| crystal | space group | case | theory | density of states within about 0.4 eV of the Fermi level [states/eV per atom] |
|---|---|---|---|---|
| Sc2WBiO8 | Cmmm | N_O center (next to 2 Sc and 1 W), 1 in 16 | r²SCAN | 0.096 |
| CaRh2Ge2 | I4/mmm | - | HSE06 | 0.251 |
| Ti4CN3 | Cmmm | F_N center (site 1 of 2), 16.7% F | r²SCAN | 0.333 |
| Sc3NiZn2 | C2/m | Pt_Ni center, 1 in 4 | HISS | 0.454 |